[r²SCAN] Rb2CoMnS4 (C2): largest local moment = 3.14 μ_B, net magnetization = 0.00 T, min(E_non-FM) − EFM = -261 meV per magnetic atom
[r²SCAN] CaMnNi4 (F-43m): largest local moment = 4.21 μ_B, net magnetization = 0.91 T, magnitude of the spin polarization at the Fermi level = 60 %, min(E_non-FM) − EFM = 30 meV per magnetic atom
[r²SCAN] HfMn3RuRh3 (R-3m): density = 10.65 g/cm3, atomisation energy per atom = 5.37 eV atom⁻¹, D(EF) = 0.714 per eV per atom
[r²SCAN] Hf12Ta2Sn (R-3): shear modulus G = 21.8 GPa, Young's modulus = 61.6 GPa